When the Zr-Mo-Ru compound Zr$_{9}$Mo$_{4}$Ru (No. 194) is calculated with r²SCAN, the minimum Zr–Ru interatomic distance is 2.63 angstrom, the shortest Mo–Mo distance is 2.70 angstrom and the minimum Zr–Mo interatomic distance is 2.92 angstrom. We ran r²SCAN+U on CsCoVF$_{6}$ (cesium cobalt vanadium fluoride) (No. 2) and found that its minimum V–F interatomic distance is 1.91 angstrom, its minimum Co–F interatomic distance is 1.99 angstrom and its minimum Cs–F interatomic distance is 3.11 angstrom.